Simulation summary

Crystal	Symmetry	Functional	Surface energy of the lowest termination of the easiest face [J/m²]	Work function of the lowest termination of the easiest face [eV]
Al3Fe2	I4/mmm, No. 139	r²SCAN	1.16	3.13
Sc3SeS2	Immm, No. 71	r²SCAN	0.50	2.85
HfZrO	P-31m	r²SCAN	1.39	4.17
Al3CuHf2	R-3m, No. 166	r²SCAN	1.54	4.37
SnGa7Ba2	P-4m2, No. 115	r²SCAN+rVV10	0.53	4.08
Y4CN	Imma	r²SCAN	1.08	3.84
InCo2Y	Pmma, No. 51	r²SCAN	0.90	3.98
Re2MoTi	Fm-3m, No. 225	r²SCAN	3.27	4.75